Q: What does r2SCAN ΔSCF on r2SCAN+rVV10 geometries give for a Hf atom (in a molecule with no bond to the surface; bonded to 2 Cl and 10 C) of intact adsorbed HfCp2Cl2 on amorphous SiO2 with 4.1 OH per nm² (coverage 0.69 per nm²) (remark: not checked against measurements; one small patch, and a learned potential made the glass; the surface is metastable, as it has a lower form; less sure for a transition metal in a compound)?
A: The core-level Hf 4f7/2 binding-energy shift (relative to Hf bonded to 2 Cl and 10 C in gaseous HfCp2Cl2) is -0.25 eV, the initial-state part of the Hf 4f7/2 shift (relative to Hf bonded to 2 Cl and 10 C in gaseous HfCp2Cl2) is 0.35 eV and the final-state (screening) part of the Hf 4f7/2 shift (relative to Hf bonded to 2 Cl and 10 C in gaseous HfCp2Cl2) is -0.60 eV.

Q: What does HSE06 hybrid DFT give for a vacant yttrium site (Va_Y) in cubic yttrium oxide (charge +1, spin 1, on the Y site with 6 O at a mean 2.28 Å, about C1 symmetry, nucleus: Y with 6 O at 2.17 to 2.40 Å, 2.4 Å from the atom with the most spin) (remark: the state is in doubt)?
A: The Voronoi spin population of the atom is -0.004 electrons, the s-orbital spin population in the atom's PAW sphere is -0.001 electrons, the net p-electron spin within the atom's projector augmented-wave sphere is -0.001 electrons, the Nd↑ − Nd↓ in the atom's PAW sphere is -0.006 electrons and the Nf↑ − Nf↓ in the atom's PAW sphere is 0.001 electrons.

Task: estimate the scalar-relativistic r2SCAN result for the Kr–Cs pair (neutral atoms, isolated) (lowest electronic state found, unrestricted calculation).
Answer: number of unpaired electrons (nα − nβ) at r = 1.3 Å 3, number of unpaired electrons (nα − nβ) at r = 1.4 Å 1, number of unpaired electrons (nα − nβ) at r = 1.6 Å 1, number of unpaired electrons (nα − nβ) at r = 1.8 Å 1, number of unpaired electrons (nα − nβ) at r = 2 Å 1 and number of unpaired electrons (nα − nβ) at r = 2.2 Å 1

Task: estimate the r2SCAN + T-matrix and Boltzmann transport result for an aluminum dopant on an indium site (Al_In) in bixbyite indium oxide (In(S6) site, charge q = 0, n_def = 1e20 cm⁻³) (remark: this method missed its lab check).
Answer: LTC at 300 K with the defect modelled solely by its mass difference ΔM 12.9 W/(m·K) and κ_lat at 300 K with the defect modeled as a pure force-constant perturbation 13.1 W/(m·K)

Q: What does rev-vdW-DF2 give for CH2CHC adsorbed on N/Ti-terminated TiN(100)?
A: The closest C(ads)–N(surf) contact is 1.42 angstrom, the closest C(ads)–Ti(surf) contact is 2.11 angstrom, the longest C–C bond in the adsorbed species is 1.49 angstrom and the longest C-H bond length in the adsorbate is 1.11 angstrom.

Q: What does r2SCAN meta-GGA give for an O atom (bonded to 3 In and 1 Zn; 3.67 Å from the defect) at an O vacancy holding one H (charge -1; as H on metal; the missing O was bonded to 1 In and 3 Zn; nearest metals Zn at 1.8 Å, Zn at 2.1 Å, In at 2.2 Å, Zn at 2.4 Å and Zn at 3.3 Å) in non-crystalline In-Zn oxide of metal composition In:Zn = 1:1 (remark: not checked against measurements; a learned potential made the glass; it may ionize in a larger cell; metals trap two of the electrons, and in HSE06 such forms are almost never as stable as charge +1; without the cell's charged background, about 0.2 eV higher per unit of positive charge; with the core hole its sign may differ)?
A: The O 1s BE shift (initial state only) vs. mean O BE of the defect-free film is -0.52 eV and the initial-state oxygen 1s core-electron binding energy minus that of the same atom without the defect is -0.03 eV.

Task: estimate the rev-vdW-DF2 result for substitutional Sb at the Mo site 3.1 Å below the Si-terminated (112) surface of tetragonal MoSi2 (remark: metastable, as a structure with a displaced host atom lies lower).
Answer: height h of Sb above the top atoms of the bare surface -2.64 angstrom, Sb displacement from the ideal lattice site 0.44 angstrom, shortest Sb–Si distance 2.74 angstrom, shortest Sb–Mo distance 2.91 angstrom, Bader net atomic charge Q(Sb) 0.15 e and largest shift in a host atom's position 1.12 angstrom

Task: estimate the PBEsol ΔSCF on r2SCAN+rVV10 geometries result for a C atom (in C6H18N3Si; bonded to 3 H and N; one of 6 alike) of reacted SiH(NMe2)3 (split into C6H18N3Si (on Si) and H (on Ni)) on clean NiSi(010) (Pnma setting, b the shortest axis) (surface coverage 0.89 nm⁻²) (remark: not checked against measurements; the thin slab distorts; the surface is metastable, as it has a lower form; other products may be lower; the hole is probably overscreened in this small cell).
Answer: ΔBE(C 1s) vs. C bonded to 3 H and N in SiH(NMe2)3(g) (adsorbate-free surface work function added) -0.45 eV

Q: What does RPBE give for near-interface trivalent silicon (two N back bonds, one O back bond), Si4O5N2 on Si(001) (1.9 Å into the amorphous Si4O5N2 from interface 1, total charge 0, reaction: Si• + H2 → Si-H + H) (remark: one path at one site in one model; not checked against measurements)?
A: The forward activation energy is 0.77 eV, the reverse activation energy is 0.06 eV and the reaction energy (negative = exothermic) is 0.70 eV.

Q: What does optB88-vdW on rev-vdW-DF2 geometries give for an ordered monolayer of the alkyne C6H10 (R-C≡CH → RCC* + ½ H2, R = butyl) on bare Co(0001) (4.76 molecules per nm², 1 per cell) (remark: not checked against measurements; uncertain by about 0.2 μB)?
A: The Δμ_spin of the ferromagnetic slab (coated − uncoated) is -1.5 μB per molecule.

Q: What does transition-state theory on rev-vdW-DF2//r2SCAN+rVV10 give for ethanethiol adsorbed on amorphous Si3N4 with 4.3 NH2 and 4.3 NH per nm² (1.16 nm² cell) (remark: not checked against measurements; one patch of a glass that a learned potential made; the slab has a lower form)?
A: The Arrhenius activation energy Ea,des for desorption of the intact molecule, T = 250 °C is 0.52 eV, the base-10 logarithm of the rate constant for desorption of the intact molecule in s⁻¹ at 150 °C is 10.3, the base-10 logarithm of the rate constant for desorption of the intact molecule in s⁻¹ at 250 °C is 11.5, the base-10 logarithm of the rate constant for desorption of the intact molecule in s⁻¹ at 350 °C is 12.3 and the base-10 logarithm of the rate constant for desorption of the intact molecule in s⁻¹ at 450 °C is 12.8.

Q: What does transition-state theory on r2SCAN+rVV10 give for tetrakis(dimethylamido)hafnium adsorbed on a full inhibitor layer of benzotriazole (bound by benzotriazole → C6H5N3*; 2.0 per nm²) on bare W(110) (1.48 nm² cell) (remark: not checked against measurements; with estimated vibrations)?
A: The Arrhenius activation energy Ea,des for desorption of the intact molecule, T = 250 °C is 1.01 eV, the log10 of the prefactor of molecular desorption in s⁻¹ at 250 °C is 19.1, the base-10 logarithm of the rate constant for desorption of the intact molecule in s⁻¹ at 150 °C is 7.0, the base-10 logarithm of the rate constant for desorption of the intact molecule in s⁻¹ at 250 °C is 9.3 and the base-10 logarithm of the rate constant for desorption of the intact molecule in s⁻¹ at 350 °C is 10.9.

Q: What does r2SCAN meta-GGA give for the bcc Mo(110) / Nb-terminated A15 Nb3Al(001) junction (listed from the bottom up, matched at 12:3 surface cells, strained by up to 2.6%, close-packed rows parallel) (remark: an idealized interface)?
A: The areal Bader charge density of the bottom Mo is -4.4 e/nm² and the areal net Bader charge of the upper Nb3Al is 4.4 e/nm².

Q: What does DFT-LDA give for La,Al-codoped polar orthorhombic (Pca2_1) ZrO2 with La on 3.12% and Al on 3.12% of the cation sites and compensating vacancies on 1.56% of the O sites (stress-free, one Zr30LaAlO63 SQS, most favourable unconstrained ferroelectric reversal path identified in a cell of 32 f.u.) (remark: not checked against measurements)?
A: The energy barrier for polarization reversal is 23.3 meV per formula unit.

Q: What does scalar-relativistic r2SCAN give for the Al–Mo pair (neutral atoms, isolated) (vs. Ecm, classical scattering on the repulsive part of V(r), lowest state found) (remark: not checked against measurements)?
A: The MTCS at 100 eV is 3.74 Å², the MTCS at 300 eV is 2.19 Å², the MTCS at 1000 eV is 1.05 Å² and the MTCS at 3000 eV is 0.501 Å².

Q: What does r2SCAN+rVV10 give for a surface O atom (bonded to 4 Zr; 3.2 Å below the surface's top heavy atom; one of 6 alike) of hydroxylated m-ZrO2(-111) with 2.3 terminal OH, 2.3 bridging OH and 2.3 H2O per nm²?
A: The shortest O-Zr bond distance is 2.13 angstrom and the largest bonded O–Zr distance is 2.22 angstrom.